DFT results

CoPdNi4Si12 (Cmmm)
functional: PET-OMat-S (machine-learned potential)
cell volume per atom: 13.6 Å³ per atom

strontium zinc oxysulfide (SrZnOS) (Cmcm)
functional: MACE-MPA-0 (machine-learned potential)
G_VRH: 34.82 GPa
polycrystalline Young's modulus (Hill): 87.21 GPa

iron tellurate (Fe2TeO6) (P4_2/mnm), neutral point defect F_i, supercell size: 36 atoms
functional: GGA-PBE
remark: not the ground state
average DOS within approximately ±0.4 eV of the Fermi level: 0.335 states/eV per atom
spin polarization around the Fermi energy: -35.92 %
total spin moment m_s of the cell: 32.38 Bohr magnetons
maximum site-projected spin moment: 3.771 Bohr magnetons

scandium aluminate (ScAlO3) (R3c)
functional: GGA-PBEsol
min. optical phonon freq. at Γ (imag. as negative): 236.8 cm^-1
mean clamped-ion dielectric constant: 4.242
polarization-averaged long-wavelength refractive index: 2.060
birefringence (n_e − n_o): -0.063